Computed values

Q: What does r²SCAN+rVV10 give for a 6-atom Re cluster on the bare TiC(100) surface (lowest-energy 2D structure, lying flat)?
A: The shortest Re-Re distance within the cluster is 2.37 Å, the shortest distance to a surface C atom is 1.91 Å, the net Bader charge on the cluster is 0.55 e, the net Hirshfeld spin moment on the cluster is 1.4 μB and the adhesion energy against the free cluster frozen in this shape (positive if bound) is 18.46 eV.